Calculated properties

PW91 predicts that a (001)-oriented slab of Ru2Al3 (about 7 Å thick, with Co for the outermost Al) has an electronic density of states near the Fermi level (within about 0.2 eV) of 1.594 states/eV per atom, a spin polarisation in the vicinity of the Fermi level of -32.16 % and a max. atomic spin moment ms of 1.994 μB.

DFT-PBE gives the (001) surface of CrB-type ScSi in Cmcm (5.5 Å film) an electronic density of states near the Fermi level (within about 0.2 eV) of 1.063 states/eV per atom.

DFT (LDA) gives a TiAl4(100) slab in C2/m (10.9 Å film) an electronic density of states near the Fermi level (within about 0.2 eV) of 0.509 states/eV per atom.

DFT-PBE predicts that LuHf2Zr in P-6m2 has an electronic density of states near the Fermi level (within about 0.2 eV) of 0.865 states/eV per atom and an average Fermi velocity of 2.800 10⁵ m/s.

PBE+D3(BJ) predicts that the (010) surface of lautite (CuAsS) in Pnma (7.7 Å film) has an electronic density of states near the Fermi level (within about 0.2 eV) of 0.320 states/eV per atom.

PBE+D3(BJ) predicts that a CuZnAl4(100) slab in I422 (6.1 Å film) has an electronic density of states near the Fermi level (within about 0.2 eV) of 0.256 states/eV per atom.

DFT-PBE gives a CuAl(110) slab in P4/mmm (6.2 Å film) an electronic density of states near the Fermi level (within about 0.2 eV) of 0.417 states/eV per atom.

DFT (LDA) predicts that the (100) surface of TiMoSi2 in Imm2 (6.2 Å film) has an electronic density of states near the Fermi level (within about 0.2 eV) of 0.639 states/eV per atom.

DFT-PBE predicts that a (110)-oriented slab of ScPdSb (about 9 Å thick (on the ordered crystal's own axes), with Ta for the outermost Sb) has an electronic density of states near the Fermi level (within about 0.2 eV) of 0.793 states/eV per atom.

DFT (r2SCAN) gives a CoNiSi2(010) slab in Pmc21 (5.7 Å film) an electronic density of states near the Fermi level (within about 0.2 eV) of 0.685 states/eV per atom.

DFT (LDA) predicts that a beta-cobalt metal(001) slab (8.7 Å film) has an electronic density of states near the Fermi level (within about 0.2 eV) of 1.278 states/eV per atom, a spin polarisation in the vicinity of the Fermi level of -71.67 % and a max. atomic spin moment ms of 1.789 μB.

DFT-PBEsol gives the (010) surface of Zr2NbCN2 in Imm2 (9.0 Å film) (remark: doubtful) an electronic density of states near the Fermi level (within about 0.2 eV) of 0.398 states/eV per atom.

DFT (r2SCAN) gives a Ru3NiPt2Al6(010) slab in Cmmm (19.2 Å film) (remark: doubtful) an electronic density of states near the Fermi level (within about 0.2 eV) of 0.328 states/eV per atom.

PBE+rVV10L gives a bcc elemental iron(111) slab in Im-3m (8.9 Å film) an electronic density of states near the Fermi level (within about 0.2 eV) of 1.222 states/eV per atom, a spin polarisation in the vicinity of the Fermi level of 12.52 % and a max. atomic spin moment ms of 2.745 μB.

DFT-PBE predicts that an α-ditantalum carbide(10-10) slab in P-3m1 (10.8 Å film) has an electronic density of states near the Fermi level (within about 0.2 eV) of 0.704 states/eV per atom.

DFT-PBE predicts that a Ti3GaAl2(001) slab in P2/m (13.9 Å film) has an electronic density of states near the Fermi level (within about 0.2 eV) of 1.095 states/eV per atom.

DFT-PBEsol predicts that PbCdTe2 in R-3m (remark: doubtful) has an electronic density of states near the Fermi level (within about 0.2 eV) of 0.124 states/eV per atom.

DFT-PBEsol gives the (100) surface of η-Ta2N3 in Pnma (8.2 Å film) an electronic density of states near the Fermi level (within about 0.2 eV) of 0.273 states/eV per atom.

DFT (LDA) gives the (100) surface of Fe2GaAs in P21 (13.6 Å film) (remark: doubtful) an electronic density of states near the Fermi level (within about 0.2 eV) of 1.394 states/eV per atom.

DFT-PBEsol gives a Nb6AsP5(010) slab in Imm2 (10.0 Å film) an electronic density of states near the Fermi level (within about 0.2 eV) of 0.580 states/eV per atom.

DFT-PBEsol predicts that a (001)-oriented slab of ordered W0.5Mo0.5 (about 9 Å thick ({110} on the underlying cubic axes)) has an electronic density of states near the Fermi level (within about 0.2 eV) of 0.835 states/eV per atom.

LDA (VWN) predicts that hafnium(IV) sulfide (HfS2) in P63/mmc (remark: doubtful) has an electronic density of states near the Fermi level (within about 0.2 eV) of 0.146 states/eV per atom.

DFT (r2SCAN) predicts that the (110) surface of nickel monosilicide (NiSi) in Pmmn (4.4 Å film) (remark: doubtful) has an electronic density of states near the Fermi level (within about 0.2 eV) of 0.325 states/eV per atom.

DFT (LDA) gives ordered TaAs0.5P0.5 in Imm2 an electronic density of states near the Fermi level (within about 0.2 eV) of 0.138 states/eV per atom.

DFT (LDA) gives a ScCoSi(010) slab in Pnma (7.9 Å film) an electronic density of states near the Fermi level (within about 0.2 eV) of 0.866 states/eV per atom.

vdW-DF-C09 gives the (10-10) surface of tantalum(III) nitride (TaN) in P63/mmc (7.5 Å film) an electronic density of states near the Fermi level (within about 0.2 eV) of 0.466 states/eV per atom.

optB88-vdW gives a two-dimensional (2D) nanosheet of Ga2Se2Te in R-3m (2 layers) an electronic density of states near the Fermi level (within about 0.2 eV) of 0.283 states/eV per atom.

DFT (r2SCAN) gives the (110) surface of MnPd2Li in Fm-3m (4.3 Å film) (remark: doubtful) an electronic density of states near the Fermi level (within about 0.2 eV) of 0.358 states/eV per atom.

DFT-PBE gives a Ru2PtNi(010) slab in C2/m (5.4 Å film) an electronic density of states near the Fermi level (within about 0.2 eV) of 1.880 states/eV per atom.

DFT-PBE predicts that a two-dimensional (2D) nanosheet of TiSnS4 in C2/m (1 layer) has an electronic density of states near the Fermi level (within about 0.2 eV) of 0.127 states/eV per atom.

r2SCAN+SOC gives ordered Ti0.5Zr0.5N in P4/mmm an electronic density of states near the Fermi level (within about 0.2 eV) of 0.410 states/eV per atom and an average Fermi velocity of 7.410 10⁵ m/s.

DFT-PBEsol gives rock-salt scandium monocarbide an electronic density of states near the Fermi level (within about 0.2 eV) of 0.686 states/eV per atom and an average Fermi velocity of 5.790 10⁵ m/s.